DFT results

At the HSE level, a (110)-oriented Mg4TiPt5 surface [P4/mmm, no. 123] (8.3 Å film) shows a density of states within about 0.2 eV of the Fermi level of 0.334 states/eV per atom. According to GGA-PBEsol, a (11-20) film of Mg2PbS3 (about 8 Å thick (on the ordered crystal's own axes), with Zn for the outermost Pb) has an ionization energy of 5.75 eV. According to HSE, a (100)-oriented Ga5N2P2As surface [Imm2, no. 44] (3.6 Å film) has a mean distance to the nearest neighbour of 2.083 Å, a distance between the film's outermost nuclei of 7.067 Å and a shortest distance between two atoms of 1.844 Å. According to PBEsol+SOC, NdRuAsO [P4/nmm] has a calculated band gap of 0.00 eV.